First-principles data

Within r²SCAN+U, F6 Ni1 Pd1 [No. 225] is found to have an average partial charge on nickel by Bader partitioning of 1.63 e, an average partial charge on palladium by Bader partitioning of 1.98 e and an average partial charge on fluorine by Bader partitioning of -0.60 e.

Within r²SCAN+rVV10, La3 Ru1 Te1 [No. 62] is found to have a Drude plasma frequency of 1.91 eV, a Fermi velocity v_F (rms) of 2.30 ×10⁵ m/s, a product of resistivity and mean free path of 32.6 ×10⁻¹⁶ Ω m², a ħω_p,min of 1.49 eV, a highest plasma frequency ω_p in any direction of 2.48 eV and a best-axis ρλ of 19.5 ×10⁻¹⁶ Ω m².

B4 Ce1 O12 Y3 [No. 155] was studied in r²SCAN+U, where its magnetic polarization J equals 0.046 T.

Within DFT (r2SCAN), Au1 Mg1 Sc2 [No. 123] is found to have a color coordinate L* of 75, a CIELAB red-green coordinate a* of 3, a CIE b* of 1 and a CIELAB chroma of 4.

ScMgHf2 [P4mm] was studied in DFT (r2SCAN), where its ρλ along the worst axis equals 55.3 ×10⁻¹⁶ Ω m².

Within DFT (r2SCAN), Ca3 Pd4 Zr1 [No. 123] is found to have a volume-normalised absorption cross-section of a small spherical particle in water over 400–700 nm of 35 μm²/μm³ and a volume-normalised absorption cross-section of a small spherical particle in water over 700–1350 nm of 4.3 μm²/μm³.

Ge3 S4 Sr1 [No. 6] was studied in r²SCAN + spin-orbit coupling, where its valence-band spin splitting equals 5 meV, its spin-splitting energy ΔE (CB) equals 5 meV and its linear spin-splitting coefficient of the conduction band equals 0.20 eV Å.

Within r²SCAN shifted to the HSE06 gap, C4 N4 Pt1 Rb2 [No. 74] is found to have a direct optical absorption onset E_onset at 1 μm⁻¹ of 3.49 eV, a calculated offset of the absorption onset above the band gap of 0.01 eV, a direct optical absorption onset E_onset at 10 μm⁻¹ of 3.62 eV, an α_direct at λ = 589 nm of 0.00 per μm and a maximum theoretical PV efficiency for a 0.5-micrometer-thick absorber (direct absorption only) of 1.3 %.

Within r²SCAN+rVV10, K2CuBr2Cl2 [Fmmm] is found to have a hole mass along the b-axis of 0.97 m0 and an effective hole mass along the crystallographic c axis of 2.8 m0.

Mn6 Si6 Zr1 [No. 191] was studied in DFT (r2SCAN), where its modulus of rigidity equals 132 GPa, its Young's modulus E equals 315 GPa, its lateral contraction ratio ν equals 0.20, its D_calc equals 5.80 g/cm^3, its K equals 173 GPa and its universal elastic anisotropy (A_U) equals 0.11.

Within r²SCAN+rVV10, C₁₉H₁₂ClN₃O [No. 2] is found to have an energy spacing of the two uppermost valence bands of 0.02 eV.

CrPaF6 [I4/mmm] was studied in r²SCAN+U, where its enthalpy of formation equals -3.55 eV per atom.

Within DFT (r2SCAN), Nb1 Pd8 [No. 139] is found to have a ρλ along the worst axis of 12.5 ×10⁻¹⁶ Ω m².

Within DFT (r2SCAN), RuRh4Pt4 [I4/mmm] is found to have a volume-normalised absorption cross-section of a small spherical particle in water over 400–700 nm of 7.5 μm²/μm³ and a volume-normalised absorption cross-section of a small spherical particle in water over 700–1350 nm of 1.5 μm²/μm³.

Within DFT (r2SCAN), H1 W1 [No. 194] is found to have an enthalpy of formation of 0.19 eV per atom.

Within DFT (r2SCAN), Ba1 La2 Ni9 [No. 166] is found to have a Drude plasma frequency of 2.23 eV, a Fermi velocity v_F (rms) of 2.24 ×10⁵ m/s, a product of resistivity and mean free path of 24.3 ×10⁻¹⁶ Ω m², a ħω_p,min of 1.76 eV, a highest plasma frequency ω_p in any direction of 2.43 eV and a best-axis ρλ of 21.5 ×10⁻¹⁶ Ω m².

Ca3 P1 Sb1 [No. 62] was studied in hybrid DFT (HSE06), where its calculated band gap equals 1.74 eV.

Gd2WO6 [C2/c] was studied in DFT (r2SCAN), where its modulus of rigidity equals 54.4 GPa, its Young's modulus E equals 143 GPa, its lateral contraction ratio ν equals 0.31, its D_calc equals 8.32 g/cm^3, its K equals 122 GPa and its universal elastic anisotropy (A_U) equals 0.72.

CsAgZn2Cl6 [C2/c] was studied in r²SCAN+rVV10, where its m_e* at 7° from the (100) plane normal equals 0.38 m0, its electron m* (∥ b) equals 0.41 m0 and its electron effective mass at 7° from the c axis equals 0.43 m0.

Cl6 Fr2 Mo1 [No. 225] was studied in r²SCAN+U+rVV10, where its V_zz(Cl) equals 11.5 ×10²¹ V/m², its asymmetry parameter η of the Cl EFG tensor equals 0.36, its unsigned quadrupole coupling constant (QCC) of Cl equals 22.8 MHz and its frequency of the uppermost Cl NQR line equals 11.6 MHz.

Within DFT (r2SCAN), TiVRu2 [P4/mmm] is found to have a N(E_F) of 0.79 per eV per atom.

Ag3 O6 Ru1 Sr2 [No. 12] was studied in DFT (r2SCAN), where its net magnetization equals 0.00 Bohr magnetons per atom.

Within DFT (r2SCAN), S3 Sc2 Zr1 [No. 194] is found to have a Drude plasma frequency of 2.65 eV, a Fermi velocity v_F (rms) of 3.52 ×10⁵ m/s, a product of resistivity and mean free path of 27.2 ×10⁻¹⁶ Ω m², a ħω_p,min of 1.93 eV, a highest plasma frequency ω_p in any direction of 2.95 eV and a best-axis ρλ of 23.6 ×10⁻¹⁶ Ω m².

Bi2 K3 O12 P3 [No. 15] was studied in DFT (r2SCAN), where its V_zz(Bi) equals -17.0 ×10²¹ V/m², its asymmetry parameter η of the Bi EFG tensor equals 0.47, its unsigned quadrupole coupling constant (QCC) of Bi equals 174 MHz and its frequency of the uppermost Bi NQR line equals 28.5 MHz.